Formula  Space group  Case  Theory  Magnetization M [μB/atom]
IrMn3Ti2Hf2  No. 47  -  DFT-PBEsol  0.1
MnFeZrGe2  I-4m2  -  DFT (LDA)  0.7
GaMn2VO6  No. 146  -  MVS  1.0
SnNiMn  No. 194  -  hybrid DFT (HSE06)  1.4
TaMoTiO6  No. 163  uniaxial strain ε = +3% along [11-20]  TASK  0.3
γ′-tetracobalt nitride  -  under 16 GPa pressure  WC  1.2
Li2MoF6 (lithium hexafluoromolybdate(IV))  No. 149  -1.5% biaxial strain in (0001), no Poisson relaxation  DFT (r2SCAN)  0.2
TiMoHf2O8  No. 21  -  DFT (LDA)  0.1